Simulation summary

ZnLa2Ge [Fm-3m, no. 225], substitutional Ca on the La site, 1 of 16 replaced; r2SCAN meta-GGA; DOS within ~0.4 eV of EF 0.663 states/eV per atom
Pb2SrTe3(11-20) surface [P-3m1, no. 164], 11.5 Å thick layer; DFT-LDA; ionization potential 4.7 eV